At the DFT-HSE06 level, an atomically thin sheet of Ga2SeS shows a calculated largest energy gap near the Fermi level of 3.227 eV and a calculated occupied-unoccupied gap of 3.227 eV.
According to r2SCAN+D4, neutral phosphorus on the gallium site (PGa) in GaAl2As2P (space group P3m1) (supercell size: 24 atoms) has a calculated largest energy gap near the Fermi level of 0.345 eV and a calculated occupied-unoccupied gap of 0.000 eV.